Simulation summary

Calculations on the (110) face of Pt2AuZn3 in P4/mmm, #123 (6.0 Å film) with r2SCAN meta-GGA yield an E_vac − E_F of 4.78 eV.
Calculations on the (110) face of Hf2PdAu3 in P4mm, #99 (4.9 Å film) with HSE06 hybrid DFT yield an E_vac − E_F of 4.50 eV.
With r2SCAN+SOC, we obtain for the (100) face of TaNbSn in I4mm, #107 (8.8 Å film) an E_vac − E_F of 3.94 eV.
Calculations on the (100) face of YZn2Ga2 in I4/mmm, #139 (10.1 Å film) with r2SCAN+D3(BJ)-ATM yield an E_vac − E_F of 4.18 eV.
Calculations on the (110) face of TiRh2Al3 in P4/mmm, #123 (4.2 Å film) with SOGGA yield an E_vac − E_F of 4.52 eV.
Calculations on the (101) surface of SmCo2Si2 in I4/mmm (7.2 Å film) with DFT (PBEsol) yield an E_vac − E_F of 4.61 eV.
Calculations on the (100) face of SrIrCoB2 in I-4m2, #119 (7.5 Å film) with r2SCAN meta-GGA yield an E_vac − E_F of 4.00 eV.
With DFT (PBEsol), we obtain for the (100) surface of Sc2MoGa5 in I4mm (6.1 Å film) an E_vac − E_F of 4.34 eV.
Calculations on the (010) surface of La6Ag5Al in Cmmm (8.0 Å film) with optPBE-vdW yield an E_vac − E_F of 3.25 eV.
Calculations on the (010) face of Ca2Ni in Pnma, #62 (3.9 Å film) with HSE12s yield an E_vac − E_F of 2.90 eV.
With vdW-DF3-opt2, we obtain for the (11-20) face of Hf6CN2 in P-31m, #162 (8.3 Å film) an E_vac − E_F of 3.69 eV.
With HSE06 hybrid DFT, we obtain for a (001)-oriented film of Ag2Cu3Al (about 13 Å thick (on the ordered crystal's own axes)) an E_vac − E_F of 4.65 eV.
Calculations on a neutral Te vacancy (next to 2 Hf and 1 Ti) in a sheet of Hf2ZrTiTe8 (36-atom cell) with HSE06 hybrid DFT yield an E_vac − E_F of 4.59 eV.
Calculations on a (110)-oriented film of TaNi2Al (about 13 Å thick) with r2SCAN meta-GGA yield an E_vac − E_F of 4.48 eV.
Calculations on the (10-10) surface of delta-Pd2Al3 in P-3m1 (18.2 Å film) with v2-sregTM yield an E_vac − E_F of 4.57 eV.
Calculations on a (001)-oriented film of ZrTi3Nb3 (about 15 Å thick (on the ordered crystal's own axes), with Ta for the outermost Zr) with optB88-vdW yield an E_vac − E_F of 4.01 eV.
With HSE06 hybrid DFT, we obtain for the (100) face of UAsS in I4/mmm, #139 (5.7 Å film) an E_vac − E_F of 4.40 eV.
Calculations on the (0001) face of Ti3W4 in R-3m, #166 (12.7 Å film) with r2SCAN+SOC yield an E_vac − E_F of 4.54 eV.
Calculations on the (100) face of TiCo2Al in Imm2, #44 (6.2 Å film) with r2SCAN meta-GGA (remark: doubtful) yield an E_vac − E_F of 4.03 eV.
With DFT (PBEsol), we obtain for a (10-10)-oriented film of GdPdAl (about 12 Å thick, with Sc for the outermost Gd) an E_vac − E_F of 3.47 eV.
Calculations on the (100) face of Ta4In in C2/m, #12 (6.8 Å film) with MVS (remark: doubtful: the cells may differ in a second way, such as a distortion that only some of them made, so their differences needn't come from the stated change) yield an E_vac − E_F of 3.68 eV.
With DFT-LDA, we obtain for a 2D sheet of Ti2ZrMoSe8 in C2/m, #12 (2 layers) (remark: doubtful) an E_vac − E_F of 5.59 eV.
With r2SCAN meta-GGA, we obtain for the (100) face of Pd7CuP2 in I4/mmm, #139 (5.8 Å film) an E_vac − E_F of 4.68 eV.
Calculations on a 2D sheet of GeSbTe3 with HISS (remark: doubtful) yield an E_vac − E_F of 5.16 eV.